Computed values

| compound | space group | system | theory | remark | change in rigid work of separation per Cd atom relative to the pure crystal [eV] | σ_max of the rigid traction–separation curve (estimated at the r²SCAN peak position) [GPa] | relative change in peak traction compared with the pure crystal, estimated at the r2SCAN peak opening [%] |
|---|---|---|---|---|---|---|---|
| Cu | Fm-3m | cleavage through a sheet of Cd on Cu sites in the (100) plane, 3.92 Cd per nm² or 1 per 4 primitive cells of the plane, neutral cell, cut between atomic planes 1.79 Å apart | PBEsol on rescaled r2SCAN geometries | not checked against measurements | -0.72 | 21.8 | -12.6 |